DFT results

compound & space group & case & theory & remark & result \\
\hline
CaCuSn & Imm2 & r2SCAN structure, axes a < c < b & HSE06 + Boltzmann transport with a constant mean free path & the same calculation in r2SCAN missed its lab check; so anisotropic that a polycrystal's value can lie far from the mean & apparent carrier concentration from the magnitude of the mean Hall coefficient at 295 K 1.58 ×10²² cm⁻³; Hall mobility at 295 K normalized to a 1 nm mean free path 1.45 cm² V⁻¹ s⁻¹ \\
rearranged, initially bare monoclinic ZrO$_2$(001) surface at an adsorbed HBr coverage of 5.6 nm⁻² & - & surface unit cell of 1.07 nm² & r²SCAN+rVV10 & a rebuilt layer, which a real surface needn't reach; from a provisional projection & mean ICOHP in the starting surface of the zirconium–oxygen back bonds that remain intact, surface Zr subsequently bonded to 1 added Br -4.74 eV; ICOHP_avg,after of retained Zr–O back bonds for surface Zr coordinated by 1 added Br -4.33 eV \\